Relaxed structures from a DFT study of one N2 molecule in silicon-rich hydrogenated amorphous silicon nitride (SiN:H) with 13% H (modelled as Si52N56H16)

They can include metastable forms, forms that only their symmetry keeps from distorting, and reference structures, such as a clean host or a free molecule. Many lattices were held, and may come from another functional. Learned potentials proposed many of the starting structures, and made any amorphous part.

A cell of the film with one added N2 (16 H, 58 N and 52 Si atoms), relaxed in r2SCAN+rVV10:
126
Lattice="11.427 0.189 -0.0512 0.1882 11.3242 -0.0172 -0.0513 -0.0174 10.9623" pbc="T T T"
Si 4.639 7.613 0.089
N 8.732 6.062 0.187
Si 8.216 1.48 0.269
Si 3.303 2.587 0.268
N 8.809 8.896 0.325
Si 0.954 10.762 0.294
H 0.312 3.429 0.435
N 0.67 5.695 0.39
Si 5.486 0.417 0.784
Si 8.702 4.446 0.779
Si 2.357 5.761 0.804
N 6.596 1.734 1.039
N 11.346 9.662 0.979
N 3.783 1.015 1.137
N 3.176 4.142 1.192
Si 8.73 7.409 1.252
Si 8.376 10.232 1.37
N 6.612 10.3 1.421
N 8.882 0.487 1.547
Si 6.331 5.934 1.492
H 3.592 9.918 1.497
N 7.164 4.441 1.58
Si 2.769 11.112 1.649
N 4.706 8.244 1.722
Si 11.163 5.736 1.844
N 9.99 4.454 1.908
N 7.215 7.359 2.004
N 10.278 7.257 2.097
Si 6.752 2.934 2.31
N 2.394 6.712 2.325
Si 6.249 8.804 2.252
N 4.97 5.761 2.516
Si 10.7 8.9 2.473
Si 4.08 4.332 2.698
Si 3.995 7.14 2.822
N 9.078 9.527 2.812
N 8.296 2.605 3.21
N 5.282 3.161 3.243
Si 8.988 0.984 3.287
N 2.123 11.066 3.303
Si 1.471 5.716 3.428
Si 9.317 4.049 3.451
H 3.958 1.228 3.596
N 10.686 0.972 3.776
N 2.841 4.705 3.897
H 8.47 5.153 3.877
N 0.185 9.034 3.939
N 6.546 9.152 3.934
Si 0.605 10.731 4.093
Si 2.712 0.914 4.281
Si 8.196 9.657 4.275
N 1.65 2.255 4.399
N 4.201 7.652 4.433
N 10.656 3.901 4.511
N 8.292 11.393 4.573
Si 11.384 2.33 4.661
N 0.545 6.269 4.84
Si 5.41 2.677 4.939
H 5.727 1.237 4.964
H 4.176 6.815 5.029
Si 2.514 3.608 5.115
Si 5.314 8.836 5.065
Si 0.548 7.939 5.322
N 7.138 5.834 5.528
H 0.895 10.861 5.532
H 6.527 3.385 5.603
N 3.942 2.976 5.816
Si 11.368 5.04 5.751
N 3.068 0.436 5.893
N 7.983 5.693 6.241
Si 3.906 10.241 6.179
Si 8.046 0.361 6.326
N 1.445 4.169 6.304
Si 9.134 8.811 6.313
N 11.216 2.136 6.369
H 4.898 5.981 6.413
N 10.795 8.348 6.517
N 5.919 8.332 6.635
Si 2.385 8.662 6.661
Si 3.205 1.81 6.904
H 8.347 7.771 6.968
N 8.934 10.303 7.128
Si 9.728 1.857 7.192
N 6.563 0.126 7.322
Si 1.123 2.731 7.279
Si 4.953 7.054 7.444
Si 6.138 9.765 7.65
N 3.287 7.505 7.722
N 1.416 9.647 7.837
N 4.509 10.235 7.809
N 9.146 3.308 7.926
H 11.222 0.336 7.955
Si 11.509 8.773 8.04
Si 10.521 4.412 8.064
N 10.363 0.739 8.349
N 3.91 1.582 8.408
Si 9.459 10.818 8.705
N 0.477 3.255 8.805
H 3.631 4.772 8.813
N 4.587 4.423 8.893
N 0.844 7.238 8.924
H 6.801 9.28 8.877
Si 6.606 0.729 8.96
N 6.452 2.438 9.008
N 7.327 5.047 9.006
N 10.121 5.742 9.039
H 8.111 7.544 9.037
Si 7.86 3.424 9.092
Si 4.078 11.29 9.071
Si 5.726 5.676 9.24
N 10.398 9.479 9.168
Si 2.484 7.67 9.271
Si 4.745 2.783 9.366
Si 8.515 6.203 9.457
Si 2.175 9.946 9.478
N 8.115 0.365 9.783
H 10.888 1.047 9.882
N 5.346 0.112 10.025
Si 11.231 6.687 10.021
H 4.808 8.696 10.1
Si 0.862 2.505 10.433
N 3.098 6.789 10.626
N 8.633 3.062 10.673
Si 10.379 8.757 10.709
N 0.103 0.966 10.754
N 5.749 6.347 10.841

A cell of the film with one added N2 (16 H, 58 N and 52 Si atoms), relaxed in r2SCAN+rVV10:
126
Lattice="11.427 0.189 -0.0512 0.1882 11.3242 -0.0172 -0.0513 -0.0174 10.9623" pbc="T T T"
Si 4.594 7.577 0.038
N 8.723 8.859 0.12
Si 3.313 2.517 0.227
N 8.702 6.056 0.165
Si 0.95 10.712 0.168
N 0.63 5.67 0.328
H 10.775 1.381 0.44
Si 8.138 1.584 0.488
H 0.313 3.324 0.492
Si 2.322 5.733 0.733
Si 8.677 4.476 0.82
N 11.286 9.653 0.754
Si 5.438 0.416 0.892
Si 8.352 10.396 0.992
N 3.154 4.097 1.117
N 3.716 1.002 1.179
N 6.525 1.778 1.235
Si 8.707 7.475 1.189
Si 6.313 5.946 1.43
N 6.589 10.341 1.457
N 9.062 0.64 1.605
N 7.152 4.469 1.628
H 3.589 9.905 1.649
Si 2.722 11.075 1.64
N 4.691 8.235 1.662
Si 11.139 5.751 1.791
N 7.183 7.371 1.921
N 9.946 4.499 1.986
N 10.28 7.268 2.006
Si 6.241 8.819 2.189
N 2.38 6.682 2.262
Si 10.671 8.926 2.29
Si 6.713 3.003 2.428
N 4.927 5.751 2.416
N 9.031 9.49 2.49
Si 4.051 4.317 2.619
Si 3.983 7.131 2.758
Si 8.979 1.107 3.191
N 8.288 2.704 3.3
N 5.254 3.223 3.317
Si 1.474 5.655 3.337
N 2.027 11.149 3.277
H 3.964 1.229 3.592
Si 9.326 4.116 3.561
N 2.828 4.654 3.834
N 0.154 9.026 3.809
N 6.565 9.099 3.888
Si 8.221 9.636 3.982
H 8.513 5.209 4.146
Si 0.628 10.663 4.137
N 10.565 0.935 4.173
Si 2.733 0.906 4.291
N 8.368 11.364 4.257
N 4.21 7.618 4.378
N 1.674 2.242 4.483
N 10.679 3.872 4.604
N 0.61 6.215 4.747
Si 0.018 2.161 4.913
Si 5.418 3.623 5.031
H 5.51 5.087 5.044
H 4.107 6.786 4.972
Si 2.537 3.626 5.125
Si 5.384 8.727 5.055
Si 0.631 7.883 5.171
N 5.865 0.589 5.252
Si 9.208 0.43 5.57
H 6.675 3.125 5.603
H 0.962 10.716 5.566
N 3.994 3.057 5.841
Si 11.422 5.081 5.766
N 3.139 0.413 5.896
Si 9.293 8.759 5.911
N 6.268 0.941 6.232
Si 4.052 10.211 6.167
N 1.493 4.209 6.329
N 10.847 8.107 6.343
H 4.668 5.851 6.395
N 9.55 10.373 6.476
N 11.368 2.112 6.567
N 5.926 8.105 6.614
Si 2.433 8.672 6.586
H 8.346 8.057 6.802
Si 3.312 1.825 6.884
Si 9.794 1.893 7.243
Si 1.257 2.794 7.365
Si 4.881 6.893 7.409
N 3.278 7.518 7.696
N 1.365 9.578 7.699
N 4.833 10.274 7.717
N 9.185 3.355 7.889
Si 11.475 8.669 7.873
Si 6.232 9.298 7.891
Si 10.545 4.444 8.037
N 7.484 10.477 8.169
Si 9.233 10.549 8.156
N 4.017 1.489 8.358
N 9.615 0.783 8.496
N 0.526 3.321 8.845
H 3.711 4.461 8.803
N 0.815 7.193 8.844
N 4.695 4.202 8.901
H 8.05 7.415 8.903
N 10.252 9.367 8.866
N 7.312 4.916 8.995
N 10.092 5.729 9.015
Si 4.167 11.201 8.984
N 6.62 2.119 9.055
Si 7.908 3.299 9.101
H 6.274 8.451 9.082
Si 5.711 5.553 9.203
Si 2.434 7.659 9.217
Si 6.786 0.357 9.341
Si 2.143 9.962 9.302
H 10.135 0.946 9.371
Si 4.899 2.561 9.386
Si 8.472 6.119 9.429
Si 11.191 6.693 9.966
H 4.642 8.697 10.09
N 5.453 11.363 10.124
Si 0.865 2.486 10.404
N 7.954 0.156 10.526
Si 10.259 8.763 10.476
N 3.053 6.76 10.562
N 8.626 3.07 10.729
N 0.025 0.954 10.763
N 5.715 6.316 10.768

A cell of the film with one added N2 (16 H, 58 N and 52 Si atoms), relaxed in r2SCAN+rVV10:
126
Lattice="11.427 0.189 -0.0512 0.1882 11.3242 -0.0172 -0.0513 -0.0174 10.9623" pbc="T T T"
Si 4.632 7.564 0.134
Si 3.274 2.552 0.237
N 8.72 6.033 0.213
Si 0.91 10.731 0.234
Si 8.204 1.453 0.29
N 8.791 8.867 0.338
N 0.656 5.658 0.431
H 0.277 3.373 0.457
Si 5.465 0.385 0.795
Si 8.693 4.417 0.815
Si 2.351 5.711 0.828
N 11.333 9.639 0.976
N 3.763 1.005 1.11
N 6.575 1.704 1.051
N 3.141 4.08 1.186
Si 8.718 7.383 1.281
Si 8.348 10.209 1.384
N 6.581 10.262 1.449
Si 6.336 5.884 1.503
H 3.487 9.935 1.46
N 8.847 0.472 1.587
N 7.157 4.394 1.601
Si 2.69 11.17 1.565
N 4.705 8.165 1.773
Si 11.147 5.717 1.891
N 9.931 4.469 1.997
N 7.207 7.313 2.04
N 10.276 7.249 2.12
Si 6.718 2.896 2.33
Si 6.238 8.76 2.297
N 2.432 6.636 2.356
N 4.975 5.645 2.499
Si 10.684 8.9 2.479
Si 4.044 4.247 2.687
N 9.058 9.501 2.81
Si 4.055 7.016 2.888
N 1.906 11.32 3.132
Si 8.921 0.991 3.329
N 8.235 2.604 3.272
N 5.242 3.087 3.252
Si 9.242 4.066 3.541
Si 1.473 5.682 3.455
H 3.902 1.23 3.553
N 3.437 9.597 3.647
N 10.596 1.028 3.826
N 2.691 8.772 3.809
N 2.828 4.645 3.907
N 11.551 9.284 3.913
N 6.57 9.119 3.976
H 8.371 5.129 4.091
Si 0.512 10.816 4.051
Si 2.657 0.93 4.24
Si 8.211 9.623 4.287
N 1.614 2.258 4.498
N 4.518 7.336 4.527
N 10.621 3.925 4.558
N 8.267 11.353 4.602
Si 11.337 2.357 4.703
N 0.554 6.273 4.857
H 4.924 6.473 4.896
Si 5.439 2.916 5.007
Si 2.496 3.604 5.17
Si 5.412 8.699 5.152
H 6.075 1.612 5.25
Si 0.548 7.95 5.333
H 6.307 4.009 5.512
H 0.934 10.925 5.461
N 3.117 0.353 5.821
N 3.923 2.951 5.844
Si 11.356 5.052 5.79
Si 3.946 10.153 6.194
Si 9.124 8.705 6.292
Si 8.012 0.287 6.356
N 11.177 2.131 6.4
N 1.427 4.17 6.357
H 5.086 5.884 6.524
N 10.802 8.338 6.531
N 6.019 8.268 6.732
Si 2.411 8.585 6.689
H 8.406 7.503 6.761
Si 3.198 1.729 6.869
Si 9.691 1.806 7.202
N 8.827 10.164 7.162
Si 1.111 2.691 7.291
N 6.733 11.418 7.347
Si 5.006 7.001 7.499
N 3.316 7.432 7.744
Si 6.172 9.721 7.719
N 1.434 9.587 7.838
N 4.523 10.175 7.826
H 11.186 0.248 7.915
N 9.132 3.259 7.95
Si 10.508 4.368 8.086
Si 11.516 8.729 8.055
N 10.321 0.638 8.304
N 3.904 1.529 8.383
Si 9.415 10.734 8.712
N 0.463 3.214 8.819
H 3.635 4.753 8.807
N 4.586 4.394 8.9
N 0.848 7.193 8.947
Si 6.597 0.705 8.989
N 6.442 2.413 9.03
N 7.331 5.025 9.006
H 8.134 7.517 9.041
H 6.791 9.28 8.983
Si 7.85 3.398 9.116
N 10.12 5.692 9.075
Si 4.076 11.248 9.07
N 10.395 9.426 9.178
Si 4.723 2.747 9.346
Si 5.728 5.642 9.271
Si 2.496 7.611 9.289
Si 8.517 6.174 9.478
Si 2.18 9.895 9.475
N 8.108 0.328 9.807
H 10.847 1.01 9.813
N 5.332 0.086 10.039
Si 11.23 6.644 10.048
H 4.796 8.66 10.159
Si 0.823 2.461 10.434
N 0.039 0.926 10.701
N 8.629 3.037 10.7
N 3.094 6.739 10.655
Si 10.364 8.713 10.724
N 5.75 6.306 10.867

A cell of the film with one added N2 (16 H, 58 N and 52 Si atoms), relaxed in r2SCAN+rVV10:
126
Lattice="11.427 0.189 -0.0512 0.1882 11.3242 -0.0172 -0.0513 -0.0174 10.9623" pbc="T T T"
N 8.745 6.106 0.101
Si 4.664 7.732 0.073
Si 8.205 1.522 0.182
Si 3.253 2.572 0.204
H 0.256 3.516 0.242
N 8.799 8.928 0.249
Si 0.901 10.821 0.22
N 0.667 5.762 0.362
Si 5.478 0.447 0.714
Si 8.687 4.495 0.707
Si 2.349 5.843 0.758
N 11.342 9.69 0.905
N 6.578 1.78 0.951
N 3.765 1.011 1.078
N 3.155 4.182 1.088
Si 8.727 7.446 1.183
H 3.466 9.889 1.261
Si 8.375 10.27 1.287
Si 6.338 6 1.444
N 6.61 10.335 1.356
N 8.863 0.529 1.46
N 7.149 4.49 1.509
Si 2.732 11.119 1.549
N 4.717 8.316 1.723
Si 11.143 5.784 1.798
N 9.935 4.528 1.878
N 10.268 7.302 2.034
N 7.239 7.398 1.988
Si 6.73 2.971 2.228
Si 6.268 8.85 2.224
N 2.388 6.769 2.295
N 4.947 5.805 2.422
Si 10.703 8.935 2.405
Si 4.057 4.37 2.59
N 9.091 9.582 2.731
Si 3.996 7.187 2.787
N 8.267 2.629 3.137
Si 8.982 1.002 3.201
N 5.253 3.203 3.151
N 2.169 11.03 3.225
Si 9.259 4.08 3.414
Si 1.458 5.753 3.372
H 4.026 1.215 3.525
N 10.697 0.964 3.639
N 2.819 4.719 3.802
N 0.195 9.043 3.874
N 6.571 9.191 3.896
H 8.411 5.141 4.005
Si 0.63 10.737 4.004
Si 2.762 0.904 4.179
Si 8.229 9.678 4.205
N 1.662 2.224 4.262
N 10.636 3.887 4.407
N 4.242 7.656 4.407
Si 11.384 2.319 4.526
N 8.303 11.411 4.504
N 0.537 6.281 4.796
Si 5.438 2.995 4.904
Si 2.477 3.593 4.988
H 4.216 6.817 4.998
Si 5.349 8.854 5.03
H 6.058 1.675 5.119
Si 0.563 7.957 5.273
H 6.326 4.058 5.438
H 0.919 10.895 5.439
Si 11.317 5.023 5.643
N 3.915 3.042 5.732
N 3.129 0.473 5.801
N 1.348 4.073 6.144
Si 3.936 10.275 6.11
N 11.175 2.059 6.222
Si 9.141 8.764 6.212
Si 8.027 0.339 6.256
H 4.971 5.998 6.405
N 10.82 8.394 6.469
N 5.96 8.359 6.599
Si 2.409 8.716 6.611
H 8.398 7.571 6.669
Si 3.231 1.85 6.814
Si 9.696 1.839 7.083
Si 1.07 2.631 7.135
N 8.847 10.227 7.074
N 6.553 0.147 7.252
Si 4.995 7.091 7.422
Si 6.148 9.794 7.606
N 3.344 7.615 7.702
N 4.516 10.284 7.746
N 9.127 3.311 7.808
N 1.427 9.719 7.767
H 11.188 0.32 7.864
N 2.756 5.016 7.927
Si 10.516 4.387 7.967
Si 11.527 8.842 7.985
N 10.319 0.719 8.239
N 3.937 1.669 8.324
Si 9.417 10.809 8.628
N 0.39 3.124 8.654
Si 6.614 0.765 8.873
N 6.482 2.469 8.893
N 2.133 4.98 8.853
N 7.413 5.131 8.875
N 0.877 7.352 8.909
H 8.261 7.602 8.927
H 6.775 9.323 8.859
Si 7.871 3.473 8.994
N 10.208 5.729 8.97
Si 4.079 11.367 8.979
N 10.401 9.518 9.108
Si 5.853 5.785 9.241
Si 2.523 7.789 9.249
N 4.784 4.468 9.342
Si 4.808 2.779 9.39
Si 8.616 6.251 9.362
Si 2.169 10.053 9.408
N 8.104 0.384 9.714
H 10.806 1.063 9.796
N 5.34 0.185 9.948
H 4.043 4.806 9.95
Si 11.268 6.726 9.957
H 4.784 8.834 10.097
Si 0.794 2.505 10.318
N 8.621 3.114 10.592
N 3.123 6.904 10.624
Si 10.373 8.781 10.639
N -0.003 1.001 10.683
N 5.83 6.528 10.801

A cell of the film with one added N2 (16 H, 58 N and 52 Si atoms), relaxed in r2SCAN+rVV10:
126
Lattice="11.099 -0.0398 -0.0153 -0.0393 11.3021 -0.1179 -0.0156 -0.1183 11.2209" pbc="T T T"
N 1.463 7.097 -0.065
Si 8.302 7.902 -0.063
Si 0.859 5.427 0.031
N 7.565 9.434 -0.016
Si 10.632 1.593 0.251
Si 1.655 2.603 0.309
N 9.956 8.071 0.431
N 10.345 5.093 0.538
Si 3.591 4.78 0.561
N 5.025 10.062 0.569
N 1.929 4.319 0.824
Si 0.823 10.465 0.842
N 9.296 2.572 0.852
N 4.088 6.412 0.931
H 4.399 1.172 1.01
Si 7.46 6.06 1.028
Si 3.528 9.418 1.108
N 2.482 10.799 1.059
H 5.295 3.312 1.328
Si 6.506 9.601 1.314
N 10.915 0.375 1.432
Si 2.991 1.12 1.416
N 4.33 3.594 1.466
Si 5.497 6.566 1.976
H 6.221 1.465 2.072
Si 10.444 8.268 2.06
Si 10.024 5.512 2.227
N 0.663 9.405 2.168
H 7.111 10.641 2.17
N 6.397 8.152 2.328
N 8.475 6.277 2.437
N 0.059 6.809 2.522
Si 9.304 2.562 2.712
N 3.272 8.588 2.655
N 2.817 1.729 3.017
Si 3.65 3.203 3.01
N 9.201 8.839 3.126
Si 10.723 0.678 3.203
N 10.096 4.069 3.229
Si 7.874 7.736 3.347
Si 1.916 9.41 3.405
Si 6.183 1.714 3.529
N 5.003 6.077 3.564
H 6.213 10.766 3.634
N 7.817 2.469 3.751
N 5.116 3.04 3.872
Si 3.76 7.381 3.853
N 2.325 6.346 4.034
H 7.977 5.024 4.072
Si 0.765 6.988 4.068
N 5.576 0.12 4.16
N 2.673 10.706 4.238
Si 1.996 0.955 4.309
Si 9.597 10.146 4.276
Si 2.464 4.666 4.372
Si 5.183 4.596 4.625
N 1.072 8.581 4.665
H 8.286 10.629 4.81
Si 7.878 3.822 4.891
Si 10.543 4.406 4.913
N 10.64 6.137 4.929
Si 4.289 10.406 4.882
N 4.326 8.596 4.996
N 1.072 3.909 5.197
N 3.734 4.775 5.513
N 6.437 4.174 5.731
N 2.42 1.588 5.884
Si 7.463 7.925 5.866
N 9.242 3.852 5.979
Si -0.006 9.173 5.978
N 6.202 6.805 6.228
Si 10.328 6.925 6.381
Si 5.076 8.098 6.485
N 6.472 9.194 6.536
Si 1.49 2.879 6.554
N 4.443 10.943 6.558
H 10.961 1.36 6.652
H 4.787 2.242 6.822
N 8.814 7.581 6.871
H 7.02 0.453 6.977
Si 3.754 1.198 7.004
Si 6.346 5.297 6.987
Si 3.335 5.119 7.094
N 0.136 2.152 7.313
Si 6.064 10.672 7.267
N 10.557 5.524 7.446
H 1.184 10.731 7.351
N 0.301 10.222 7.46
N 2.506 3.727 7.633
N 2.265 6.451 7.6
Si 9.257 4.418 7.69
N 4.859 5.286 7.836
H 8.984 1.228 7.857
N 7.656 4.99 8.055
Si 3.342 7.78 8.103
H 2.542 9.008 8.295
Si 0.726 6.091 8.46
Si 9.199 7.96 8.525
Si 10.093 1.892 8.584
N 6.578 2.383 8.735
N 10.883 7.464 9.003
N 9.14 9.647 8.952
N 6.152 10.479 9.022
Si 10.727 10.418 9.105
N 9.57 3.424 9.216
H 2.195 11.039 9.151
Si 3.185 0.873 9.297
Si 2.433 3.834 9.317
Si 4.877 5.774 9.475
N 1.049 4.848 9.607
Si 7.271 5.671 9.601
N 8.148 7.16 9.564
N 4.017 7.294 9.625
N 6.052 2.642 9.683
N 10.573 0.778 9.825
Si 7.746 10.313 9.804
N 2.337 2.264 9.941
N 3.805 4.578 10.1
H 8.144 0.37 10.341
Si 5.111 11.088 10.349
N 0.524 9.731 10.469
Si 0.196 8.041 10.588
Si 9.237 3.853 10.947
N 7.753 4.722 11.005
H 6.031 0.801 11.092
Si 3.156 7.426 11.134

A cell of the film with one added N2 (16 H, 58 N and 52 Si atoms), relaxed in r2SCAN+rVV10:
126
Lattice="11.099 -0.0398 -0.0153 -0.0393 11.3021 -0.1179 -0.0156 -0.1183 11.2209" pbc="T T T"
Si 8.306 7.873 -0.076
Si 0.864 5.439 0.021
N 7.565 9.402 -0.023
Si 10.637 1.592 0.26
Si 1.65 2.614 0.304
N 9.967 8.045 0.393
N 10.349 5.089 0.524
Si 3.595 4.777 0.556
N 5.046 10.131 0.583
N 9.299 2.574 0.845
N 1.93 4.33 0.814
Si 0.827 10.461 0.823
N 4.087 6.41 0.924
H 4.383 1.187 1.033
Si 7.452 6.034 1.015
N 2.482 10.804 1.047
Si 3.554 9.442 1.099
Si 6.52 9.602 1.31
N 10.922 0.369 1.424
Si 2.971 1.129 1.419
H 5.282 3.314 1.363
N 4.314 3.597 1.483
Si 5.495 6.565 1.965
Si 10.473 8.228 2.012
H 6.197 1.465 2.063
N 0.675 9.381 2.131
Si 10.031 5.494 2.212
H 7.146 10.624 2.175
N 6.397 8.143 2.309
N 8.472 6.237 2.415
N 0.083 6.777 2.494
N 3.286 8.599 2.644
Si 9.288 2.571 2.689
N 2.767 1.739 3.018
Si 3.612 3.205 3.017
N 9.224 8.762 3.062
Si 10.689 0.641 3.186
N 10.106 4.059 3.223
Si 7.879 7.702 3.318
Si 1.918 9.416 3.381
Si 6.16 1.737 3.514
N 5.002 6.084 3.556
N 7.779 2.559 3.68
H 6.225 10.786 3.656
Si 3.766 7.392 3.848
N 5.078 3.037 3.881
N 2.327 6.362 4.036
Si 0.764 6.995 4.049
H 8.017 5.106 4.096
N 5.58 0.14 4.171
Si 9.562 10.065 4.194
N 2.671 10.711 4.225
Si 1.962 0.947 4.316
Si 2.45 4.679 4.38
Si 5.166 4.603 4.61
N 1.061 8.596 4.638
H 8.177 10.373 4.648
Si 7.879 3.881 4.866
Si 10.542 4.419 4.905
N 10.636 6.149 4.906
Si 4.283 10.415 4.881
N 4.332 8.605 4.992
N 1.062 3.923 5.218
N 3.73 4.79 5.507
N 9.639 0.923 5.635
N 6.433 4.2 5.702
N 8.603 1.27 5.866
N 2.396 1.589 5.891
Si 7.467 7.945 5.857
N 9.237 3.898 5.973
Si -0.03 9.171 5.95
N 6.21 6.826 6.234
Si 10.331 6.927 6.366
Si 5.081 8.114 6.484
N 6.476 9.221 6.54
Si 1.479 2.887 6.571
N 4.409 10.935 6.564
H 4.789 2.232 6.833
N 8.815 7.58 6.861
Si 3.737 1.201 7.007
Si 6.342 5.305 6.975
H 6.906 0.524 7.099
H 0.25 1.156 7.064
Si 3.337 5.132 7.087
Si 6.019 10.674 7.303
N 0.205 2.121 7.425
N 10.565 5.529 7.434
N 0.292 10.227 7.448
H 1.28 10.507 7.44
N 2.52 3.74 7.627
N 2.269 6.467 7.587
Si 9.253 4.438 7.687
N 4.859 5.301 7.825
H 8.922 1.297 8.039
N 7.635 4.952 8.052
Si 3.354 7.782 8.103
H 2.557 9.008 8.319
Si 0.735 6.1 8.446
Si 9.199 7.954 8.515
Si 10.105 1.93 8.646
N 9.125 9.646 8.938
N 10.89 7.47 8.979
Si 10.709 10.422 9.103
N 6.12 10.457 9.052
N 9.595 3.473 9.228
H 2.182 11.048 9.154
Si 3.171 0.882 9.296
Si 2.446 3.837 9.31
Si 4.885 5.764 9.47
N 8.157 7.131 9.548
N 1.072 4.866 9.598
Si 7.264 5.646 9.595
N 4.023 7.282 9.622
N 10.573 0.774 9.848
Si 7.728 10.293 9.805
N 2.333 2.272 9.942
N 3.839 4.547 10.097
Si 5.104 11.154 10.347
H 8.124 0.346 10.357
N 0.523 9.733 10.448
Si 0.207 8.043 10.559
Si 9.236 3.858 10.941
H 5.982 0.962 10.996
N 7.733 4.692 10.998
N 1.459 6.993 11.142
Si 3.17 7.435 11.132

A cell of the film with one added N2 (16 H, 58 N and 52 Si atoms), relaxed in r2SCAN+rVV10:
126
Lattice="11.099 -0.0398 -0.0153 -0.0393 11.3021 -0.1179 -0.0156 -0.1183 11.2209" pbc="T T T"
N 1.479 7.08 -0.051
Si 8.312 7.86 -0.077
Si 0.868 5.413 0.026
N 7.561 9.378 -0.048
Si 10.65 1.564 0.242
Si 1.658 2.591 0.274
Si 3.599 4.768 0.535
N 10.349 5.081 0.527
N 9.957 8.062 0.451
N 5.036 10.103 0.524
N 9.319 2.547 0.843
N 1.938 4.301 0.807
N 4.111 6.393 0.915
Si 0.833 10.437 0.862
H 4.399 1.149 1.03
Si 7.476 6.035 1.026
Si 3.561 9.425 1.081
N 2.487 10.783 1.064
H 5.297 3.313 1.31
Si 6.51 9.613 1.279
N 10.938 0.362 1.441
Si 2.978 1.112 1.383
N 4.316 3.552 1.409
H 6.266 1.505 2.005
Si 5.524 6.572 1.958
Si 10.44 8.252 2.087
H 7.083 10.711 2.055
Si 10.032 5.507 2.217
N 0.671 9.376 2.191
N 6.429 8.153 2.283
N 8.499 6.303 2.433
N 0.072 6.792 2.517
N 3.321 8.597 2.636
Si 9.312 2.561 2.689
N 2.801 1.732 2.992
Si 3.643 3.216 2.965
Si 10.748 0.693 3.206
N 10.11 4.059 3.212
N 9.256 8.853 3.228
Si 7.885 7.762 3.369
Si 1.943 9.36 3.396
H 4.271 0.776 3.529
Si 6.187 1.784 3.453
N 5.043 6.1 3.551
N 7.817 2.524 3.697
N 5.142 3.119 3.778
Si 3.789 7.376 3.837
N 2.378 6.278 3.937
N 5.099 0.394 4.005
Si 0.828 6.918 4.039
H 8.022 5.073 4.099
N 6.982 10.139 4.24
Si 1.965 0.963 4.301
N 2.594 10.687 4.253
Si 2.486 4.625 4.351
Si 9.93 10.102 4.355
Si 5.206 4.626 4.593
N 7.377 11.133 4.568
N 1.247 8.449 4.679
Si 7.899 3.841 4.871
Si 10.566 4.378 4.897
N 10.698 6.101 4.925
Si 4.239 10.414 4.854
N 4.351 8.593 4.995
N 1.091 3.868 5.174
H 9.053 10.682 5.405
N 3.753 4.76 5.491
N 6.448 4.151 5.701
N 2.45 1.575 5.872
Si 7.479 7.874 5.895
N 9.264 3.827 5.963
Si 0.207 9.088 5.994
N 6.209 6.761 6.225
Si 10.378 6.897 6.369
H 10.812 1.509 6.536
Si 1.505 2.851 6.543
Si 5.087 8.07 6.488
N 4.5 10.916 6.532
N 6.501 9.12 6.647
H 4.839 2.228 6.822
N 8.87 7.567 6.851
H 7.033 0.416 7.025
Si 3.802 1.181 6.975
Si 6.352 5.247 6.98
Si 3.345 5.099 7.072
N 0.123 2.143 7.283
Si 6.077 10.628 7.31
H 1.079 10.892 7.289
N 10.57 5.503 7.449
N 0.38 10.166 7.475
N 2.509 3.713 7.615
N 2.274 6.432 7.584
Si 9.278 4.383 7.684
N 4.864 5.25 7.822
H 8.985 1.213 7.859
N 7.657 4.915 8.052
Si 3.354 7.755 8.096
H 2.561 8.986 8.293
Si 0.742 6.074 8.458
Si 9.228 7.928 8.52
Si 10.109 1.861 8.581
N 10.909 7.448 9.013
N 9.166 9.614 8.954
Si 10.764 10.376 9.106
N 6.17 10.495 9.05
H 2.219 11.019 9.131
N 9.594 3.396 9.217
Si 3.199 0.86 9.268
Si 2.448 3.819 9.297
Si 4.894 5.742 9.458
N 8.187 7.099 9.549
N 1.071 4.838 9.603
Si 7.284 5.619 9.594
N 4.026 7.259 9.614
N 10.601 0.744 9.812
Si 7.771 10.283 9.807
N 2.328 2.246 9.904
N 3.832 4.538 10.079
Si 5.126 11.157 10.334
H 8.177 0.328 10.379
N 0.539 9.704 10.49
Si 0.205 8.019 10.608
Si 9.246 3.826 10.939
H 5.992 0.959 11.011
N 7.75 4.674 11.008
Si 3.176 7.413 11.128
